Computed values

Q: What does DFT-HSE06 give for In migration by the vacancy mechanism in HfO2 (Pca21) (polar orthorhombic, on Hf's site, paired with a vacancy of Hf, charge -5) (remark: The guest and the vacancy have formal charges of one sign, so they may repel, and be kept together only by the definition; The r2SCAN search in 96 sites also met a path whose top is at only about 2.2 eV)?
A: The migration energy in the (0 1 0) plane is 2.77 eV and the highest solute-jump saddle-point energy E<sub>sp</sub> is 2.54 eV.

Task: estimate the DFT-r2SCAN result for interstitial tin (Sn<sub>i</sub>) diffusion in 3C-silicon carbide (net charge +4) (remark: this method missed its lab check).
Answer: barrier to long-range migration in 3D 4.88 eV

Q: What does DFT-r2SCAN give for Fe migration by the interstitial mechanism in BN (zinc-blende, charge +2) (remark: At the highest saddle the closed shell isn't the lowest electronic state; this method missed its lab check)?
A: The barrier to long-range migration in 3D is 3.58 eV.